WC run on hexagonal BaS (barium sulfide) (space group P63/mmc), (11-20) slab, film thickness 4.4 Å finished: conduction band minimum below the vacuum level = 2.15 eV; vs measured: BaS (cubic, Fm-3m): electron affinity = 0.84 eV (800 K)
HSEsol run on (11-20)-oriented trigonal Sn2GeSeTe2 surface (space group P3m1), film thickness 8.7 Å finished: theoretical smallest direct gap = 1.154 eV
PBEsol run on NiFe (space group Fmmm) finished: unit-cell parameter a = 4.918 Å, unit-cell edge length b = 7.036 Å, c-axis lattice parameter = 9.993 Å
PET-MAD-S 1.6 (machine-learned potential) run on monoclinic Ti4Nb2C3N3 (space group Pm) finished: volume = 10.3 Å³/atom
r2SCAN run on TaMoCo6 (space group P-6m2), neutral Co vacancy (site 2 of 2), 24-atom cell, from the pure elements finished: formation enthalpy = 1.88 eV
r2SCAN run on CrGaO3 (space group R3c), neutral Ga-on-Cr antisite, 40-atom cell finished: total magnetic moment per cell = 21 Bohr magnetons, highest spin moment of any atom = 2.901 Bohr magnetons
vdW-DF2 run on orthorhombic TiVO4 (titanium vanadium oxide) (space group Cmmm), (010) slab, film thickness 13.2 Å finished: theoretical Eg = 0.00 eV
PBE run on In3Ga3AsP5 (space group Cm) (remark: doubtful: it includes the strain energy of another functional's geometry) finished: mixing energy relative to InGaAs2 and InGaP2 in the R3m structure = 10.75 meV/atom
r2SCAN run on Mg4ZnO5 (space group C2/m) finished: average electron effective mass = 0.35 m₀
revPBE+D3(BJ) run on tetragonal SrCdSi3 (strontium cadmium silicide) (space group I4mm), (100) slab, film thickness 7.0 Å (remark: doubtful) finished: density of states within about 0.2 eV of the Fermi energy = 0.353 states/eV per atom
PBEsol run on monoclinic ordered Si1.5Ge1.5N4 (space group Pm) finished: unit-cell parameter a = 7.817 Å, unit-cell edge length b = 2.995 Å, c-axis lattice parameter = 7.848 Å
PBEsol run on monoclinic ordered Hf0.5Zr0.5NbO4 (space group Pm) (remark: doubtful) finished: density of states within about 0.4 eV of the Fermi energy = 0.421 states/eV per atom
SevenNet-l3i5 (machine-learned potential) run on MgO (space group Fm-3m), (110) surface, 7.4 Å film finished: surface energy per unit area = 2.08 J/m2; vs measured: MgO (Fm-3m): mean surface energy = 1.04 J/m² (powder, heat of solution)
PBE+D3(BJ) run on monoclinic HfSnSe4 (hafnium tin selenide) (space group P2/m), two-dimensional (2D) nanosheet, 3-layer slab finished: cleavage energy = 0.40 J/m2
MACE-MPA-0 (machine-learned potential) run on monoclinic ordered AgGaSe0.5S1.5 (space group C2) finished: volume = 23.1 Å³/atom
PET-MAD-S 1.6 (machine-learned potential) run on hexagonal ordered W0.5Mo0.5N (space group P63/mmc), neutral V_N defect, vs. pure elements, 32 atoms/cell finished: formation enthalpy = 1.52 eV